Simulation summary

Crystal	Space group	Method	Calculated E_gap [eV]
LiGaCl₄	P2₁/c	DD-r2SCANH with spin-orbit coupling	8.15
CdGaAlTe₄	I4̄	hybrid DFT (HSE06)	1.62
KBi₂F₇	R3̄m	DFT (r2SCAN)	5.11
Zn₂P₂O₇	C2/c	DFT (r2SCAN)	4.56